{"compound": "rock salt Ga0.75Sc0.25N with In on 4.17% of the cation sites", "system": "stress-free, one quasi-random Ga34Sc12In2N48 cell", "method": "r²SCAN+rVV10", "remark": "not checked against measurements", "lattice constant a [Å]": 4.310}
{"compound": "monoclinic zirconia", "system": "N_i, charge-state-specific ground-state geometry", "method": "hybrid DFT (HSE06)", "remark": "not checked against measurements", "lowest principal value of the elastic dipole (positive if it expands the crystal) (charge -1, Fermi level at the valence band top) [eV]": 4.0, "middle principal value of the elastic dipole (positive if it expands the crystal) (charge -1, Fermi level at the valence band top) [eV]": 5.8, "highest principal value of the elastic dipole (positive if it expands the crystal) (charge -1, Fermi level at the valence band top) [eV]": 8.4}
{"compound": "reaction RuCl2(CO)3(g) + 4 [AlH(CH3)2]2(g) → RuAl6(s) + 2 AlCl(g) + 3 CO(g) + 4 H2(g) + 16 CH3(g)", "method": "ωB97M(2) with measured sublimation enthalpies and rev-vdW-DF2's formation energy of the solid", "remark": "the same calculation in ωB97M-V missed its lab check", "reaction enthalpy at 298 K [eV]": 30.59}
{"compound": "clean Ge(001)-2×1", "system": "reaction SiH2Cl2(g) → SiHCl2* + H* (dissociative adsorption; SiHCl2 goes to the Ge atom and H to the Si atom) at the two atoms of one dimer (bare Ge and bare Si), 2.56 nm² cell", "method": "r²SCAN+rVV10", "length of the new Si-Ge bond in the product [Å]": 2.38, "length of the new H-Si bond in the product [Å]": 1.49}
{"compound": "amorphous HfO2 with 6.7 OH/nm²", "system": "reaction MoCl5 → MoCl4* + Cl* at a full inhibitor layer of aniline (bound by aniline + OH* → C6H6N* + H2O; 4.2 per nm²), cell footprint 1.19 nm², gas pressure set to 10 Pa", "method": "transition-state theory on HSE06-D3(BJ)//r²SCAN+rVV10", "remark": "not checked against measurements; an unconfirmed saddle; one patch of a glass that a learned potential made; the adsorbed precursor is ionized, so this holds only at about one per cell; with estimated vibrations", "log10 of the rate constant of the reaction from the adsorbed state in s⁻¹ (400 °C)": -0.6}
{"compound": "tin on the zinc site with added hydrogen near the interface of a-Al2O3 on a-InGaZn4O7", "system": "0.3 angstroms inside the InGaZn4O7 (amorphous) from interface 1", "method": "DFT (r2SCAN)", "remark": "one site in one model; shallow levels aren't counted; its depth differs with its charge", "stable charge with the Fermi level at the VBM of amorphous InGaZn4O7 [e]": 3, "stable charge with the Fermi level at the CBM of amorphous InGaZn4O7 [e]": 1}
{"compound": "ZrCl4 adsorbed on amorphous SiO2 with 4.1 Si-CH3 per nm²", "system": "coverage 0.69 per nm², reacted: split into ZrCl3 (on O) and Cl (on Si), 1 Zr-Cl bond opened", "method": "HSE06-D3//r²SCAN+rVV10", "remark": "not checked against measurements; one small patch, and a learned potential made the glass; other products may be lower", "reactive adsorption energy from the gas (negative if exothermic) [eV]": -1.54}
{"compound": "the aqueous equilibrium [WO2(OH)2(H2O)2] + C6H6O3 ⇌ [WO2(C6H5O3)(OH)(H2O)] + 2 H2O", "system": "ligand, in any protonation state: maltolate", "method": "PBE0-D3(BJ)/SMD//B3LYP-D4 with no outer waters", "remark": "not checked against measurements, and ωB97M-V/SMD's mean absolute error on binding constants is 8.1 log units", "log10 of the equilibrium constant at 25 °C": 7.9}
{"compound": "amorphous InGaZnO4 with a low mass density of 5.24 g cm⁻³", "system": "Ga atom (with a share of the trapped electrons; neighbours O at 1.85, 1.92 and 1.93 Å; nearest metal Ga at 2.42 Å; 3.63 Å from the defect) at interstitial H (charge -1; as a hydroxyl; nearest metals Zn at 2.5 Å, Ga at 2.7 Å, In at 2.9 Å, Ga at 3.3 Å and Ga at 3.6 Å)", "method": "HSE06 ΔSCF on r²SCAN geometries", "remark": "not checked against measurements; a learned potential made the glass; metals trap two of the electrons, and in HSE06 such forms are almost never as stable as charge +1; includes a lasting rearrangement of the glass; without the cell's charged background, about 0.2 eV higher per unit of positive charge", "core-level Ga 2p binding-energy shift (relative to its element's mean in the defect-free film) [eV]": -0.23}
{"compound": "MgO(100), bare before modification, with each of 2.8 O per nm² replaced by 2 F", "system": "simulation cell with a 1.41 nm² cross-section parallel to the surface", "method": "r²SCAN+rVV10", "remark": "a rebuilt layer, which a real surface needn't reach; from a provisional projection", "mean ICOHP of the intact back bonds to O before the modification (surface Mg bonded to 1 F of the added atoms) [eV]": -1.39, "mean ICOHP of the intact back bonds to O after the modification (surface Mg bonded to 1 F of the added atoms) [eV]": -1.45}
{"compound": "gas-phase reaction [ZnEt2]2 → 2 ZnEt2", "method": "CCSD(T)//PBE0-D3(BJ)", "remark": "not checked against measurements; the dimer is a loose pair", "dissociation enthalpy at 298 K [kJ/mol]": 30.6}
{"compound": "Rh(111) under a methylated silica monolayer that faces it with 4 methyl groups per Si8O12 cell", "system": "a stand-in for low-k material", "method": "r²SCAN+rVV10", "remark": "an idealized interface", "shortest Rh-C distance [Å]": 3.08, "shortest Rh-H distance [Å]": 2.49, "shortest Rh-O distance [Å]": 4.88, "shortest Rh-Si distance [Å]": 4.81, "work function including the monolayer's own dipole [eV]": 4.34, "Bader charge of the monolayer per cell [e]": -0.05}